Computed values

D03 Ta₃W [Fm3̄m] | DFT-r2SCAN | real part of the dielectric constant at a wavelength of 633 nm -0.22 | imaginary relative permittivity (2nk) at 633 nm 13
EuB₆ [Pm3̄m] | DFT-r2SCAN | ε_2^inter(3 eV) 6.5 | ε_2^inter(5 eV) 8.4
Zn8Ga [I4/mmm] | DFT-r2SCAN | wavelength at the reflectance minimum 450 nm | reflectance at the dip minimum 75 %
Sr₂Pd₂ZnGa [Ibam] | DFT-r2SCAN | hyperbolic spectral bandwidth Δ(ħω) 0.00 eV | average interband ε₂ between 800 and 2500 nm 31
Ba₃In₂PuO₉ [P3̄m1] | DFT-r2SCAN | total magnetic moment per atom 0.00 Bohr magnetons per atom
V₃Co₂Ga₂ [R3̄m] | DFT-r2SCAN | electron occupation of the 4p subshell per gallium atom 2.7 | centre of gravity of the occupied Ga 4p states with respect to the Fermi energy -3.47 eV
Cs₃YSc₂Te₆ [C2/m] | r2SCAN+rVV10 shifted to the HSE06 gap | refractive index at 589 nm normal to the ab plane 2.73 | refractive index n_b at 589 nm 3.09 | real part of the refractive index for E ∥ a at 589 nm 3.09
MgAu₂F₁₂ [P4̄m2] | r2SCAN+rVV10 | m_e* in the ab plane 1.5 mₑ | electron effective mass along c 3.7 mₑ
LaAg₂ [P6/mmm] | DFT-r2SCAN (remark: metallic, and in good metals electrons carry most of the heat) | B/G ratio 3.68 | longitudinal sound velocity 3.19 km s⁻¹ | transverse wave speed c_T 1.42 km s⁻¹ | mean sound speed 1.61 km s⁻¹ | Debye temperature T_D 164 K | κ_min 0.40 W/m·K
Sc3Pd5In [P63/mcm] | DFT-r2SCAN | ΔH_f -0.84 eV per atom
NbMoIr2 [P4/mmm] | DFT-r2SCAN | average Bader volume per Nb atom 12.0 Å3 | average Bader volume per Mo atom 13.4 Å3 | average Bader volume per Ir atom 17.9 Å3
ThCr2Si2 [I4/mmm] | DFT-r2SCAN | average interband ε₂ between 800 and 2500 nm 15
CaOs2O6 [P-31m] | DFT-r2SCAN | unsigned on-site spin magnetic moment (Os, w/ SOC) 1.15 μ_B
BaPd4In4 [I4/m] | DFT-r2SCAN | ΔH_f -0.55 eV per atom
Ni₃OF₅ [P1] | DFT-HSE06 | computed band gap 2.91 eV
Hg2PdF4 [Immm] | r2SCAN+rVV10 shifted to the HSE06 gap | real part of the refractive index for E ∥ a at 589 nm 1.85 | refractive index n_b at 589 nm 1.95 | c-axis refractive index at 589 nm 2.43